amorphous SiO₂ with 4.1 OH/nm², (cyclopentadienyl)tris(dimethylamido)hafnium adsorbed on a full inhibitor layer of 1,2,4-triazole (bound by triazole + OH* → C2H2N3* + H2O; 3.4 per nm²), less one molecule per cell,, 1.45 nm² periodic slab model by transition-state theory on optB88-vdW//r²SCAN+rVV10 (remark: not checked against measurements; one patch of a glass that a learned potential made; the slab has a lower form; with estimated vibrations) => molecular desorption activation energy from the local Arrhenius slope at 250 °C 1.07 eV, lg(k_des/s⁻¹), molecular desorption, T = 150 °C 6.3, lg(k_des/s⁻¹), molecular desorption, T = 250 °C 8.8, lg(k_des/s⁻¹), molecular desorption, T = 350 °C 10.4